Calculated properties

Q: What does GFN1-xTB (tight binding) give for ordered Sn0.5Ge0.5 (I-4m2)?
A: The cell volume per atom is 20.0 Å³/atom.

Task: estimate the GGA-PBEsol result for Li2TaNbO6 (R3) (-0.5% (0001) biaxial strain) (remark: doubtful).
Answer: electron effective mass m* 3.46 m_0